{"compound": "VRh2Pt", "space_group": "Ama2", "system": "(100) surface, 4.3 Å film", "method": "MS1", "density of states within about 0.2 eV of the Fermi level [states/eV per atom]": 1.277}
{"compound": "K2VBr6", "space_group": "C2/m", "method": "DFT-LDA", "density of states within about 0.2 eV of the Fermi level [states/eV per atom]": 0.747, "spin polarisation near the Fermi level [%]": 100, "largest spin moment on one atom [μB]": 1.215}
{"compound": "Pt3Co", "system": "(111) surface slab, ≈11 Å thick, Co → Fe substitution at the outermost Co sites", "method": "HSE06 hybrid DFT", "density of states within about 0.2 eV of the Fermi level [states/eV per atom]": 0.486, "spin polarisation near the Fermi level [%]": -4.76, "largest spin moment on one atom [μB]": 3.779}
{"compound": "ZnTi2O(001) surface", "space_group": "Cmcm, no. 63", "system": "6.2 Å thick film", "method": "v2-sregTM", "density of states within about 0.2 eV of the Fermi level [states/eV per atom]": 0.758}
{"compound": "CuAu4(100) surface", "space_group": "I4/m, no. 87", "system": "12.8 Å thick film", "method": "HSE06 hybrid DFT", "density of states within about 0.2 eV of the Fermi level [states/eV per atom]": 0.208}
{"compound": "Cu2Au3(001) surface", "space_group": "Immm, no. 71", "system": "15.0 Å thick film", "method": "TM", "density of states within about 0.2 eV of the Fermi level [states/eV per atom]": 0.306}
{"compound": "In4RuLa(001) surface", "space_group": "Pmma, no. 51", "system": "7.4 Å thick film", "method": "HSE06 hybrid DFT", "density of states within about 0.2 eV of the Fermi level [states/eV per atom]": 0.599}
{"compound": "FeMnAs(110) surface", "space_group": "F-43m, no. 216", "system": "9.6 Å thick film", "method": "GGA-PBEsol", "remark": "doubtful", "density of states within about 0.2 eV of the Fermi level [states/eV per atom]": 0.833, "spin polarisation near the Fermi level [%]": 57.22, "largest spin moment on one atom [μB]": 2.949}
{"compound": "TaPd2Cu", "space_group": "P4/mmm", "system": "(110) surface, 4.0 Å film", "method": "r2SCAN+SOC", "density of states within about 0.2 eV of the Fermi level [states/eV per atom]": 0.852}
{"compound": "Al4RhYGe2", "space_group": "R-3m, no. 166", "method": "r2SCAN meta-GGA", "density of states within about 0.2 eV of the Fermi level [states/eV per atom]": 0.224}
{"compound": "Ta4HfC5", "space_group": "I4/mmm, no. 139", "method": "r2SCAN meta-GGA", "density of states within about 0.2 eV of the Fermi level [states/eV per atom]": 0.284}
{"compound": "Zn3Au2Ni(101) surface", "space_group": "P4/mmm, no. 123", "system": "8.6 Å thick film", "method": "WC", "density of states within about 0.2 eV of the Fermi level [states/eV per atom]": 0.320}
{"compound": "Nb2Au", "space_group": "P4/nmm", "system": "(100) surface, 6.7 Å film", "method": "r2SCAN+rVV10", "density of states within about 0.2 eV of the Fermi level [states/eV per atom]": 1.009}
{"compound": "RuMo2Nb3(010) surface", "space_group": "Cmmm, no. 65", "system": "6.7 Å thick film", "method": "r2SCAN+SOC", "density of states within about 0.2 eV of the Fermi level [states/eV per atom]": 0.948}
{"compound": "Ga2Zn6Mg(010) surface", "space_group": "Immm, no. 71", "system": "14.9 Å thick film", "method": "BEEF-vdW", "density of states within about 0.2 eV of the Fermi level [states/eV per atom]": 0.298}
{"compound": "Zn2Cu3Mg", "system": "(10-10) surface slab, ≈11 Å thick, Cu → Pt substitution at the outermost Cu sites", "method": "r2SCAN meta-GGA", "density of states within about 0.2 eV of the Fermi level [states/eV per atom]": 0.307}
{"compound": "Co6BaAs4(101) surface", "space_group": "I4/mmm, no. 139", "system": "7.4 Å thick film", "method": "GGA-PBEsol", "density of states within about 0.2 eV of the Fermi level [states/eV per atom]": 0.957, "spin polarisation near the Fermi level [%]": -24.66, "largest spin moment on one atom [μB]": 0.873}
{"compound": "Ni6RhW(100) surface", "space_group": "I4/mmm, no. 139", "system": "9.1 Å thick film", "method": "HISS", "density of states within about 0.2 eV of the Fermi level [states/eV per atom]": 0.272, "spin polarisation near the Fermi level [%]": 7.73, "largest spin moment on one atom [μB]": 1.436}
{"compound": "hexagonal CoS(10-10) surface", "system": "8.6 Å thick film", "method": "r2SCAN meta-GGA", "density of states within about 0.2 eV of the Fermi level [states/eV per atom]": 0.822}
{"compound": "RhIrTa(10-10) surface", "space_group": "P63/mmc, no. 194", "system": "11.4 Å thick film", "method": "r2SCAN meta-GGA", "density of states within about 0.2 eV of the Fermi level [states/eV per atom]": 0.648}
{"compound": "Ti2Sr2As2OF2(100) surface", "space_group": "I4/mmm, no. 139", "system": "6.0 Å thick film", "method": "DFT-LDA", "density of states within about 0.2 eV of the Fermi level [states/eV per atom]": 0.678}
{"compound": "Zn3FeSc4(110) surface", "space_group": "P4/mmm, no. 123", "system": "11.3 Å thick film", "method": "HSE06 hybrid DFT", "density of states within about 0.2 eV of the Fermi level [states/eV per atom]": 0.519, "spin polarisation near the Fermi level [%]": -3.24, "largest spin moment on one atom [μB]": 2.711}
{"compound": "Ag3Au3Mg2(100) surface", "space_group": "Immm, no. 71", "system": "9.6 Å thick film", "method": "r2SCAN meta-GGA", "remark": "doubtful", "density of states within about 0.2 eV of the Fermi level [states/eV per atom]": 0.314}
{"compound": "In5ZnPd6(010) surface", "space_group": "C2/m, no. 12", "system": "13.7 Å thick film", "method": "DFT-LDA", "remark": "doubtful: the k-mesh, or the interpolation on it, may be too coarse", "density of states within about 0.2 eV of the Fermi level [states/eV per atom]": 0.406}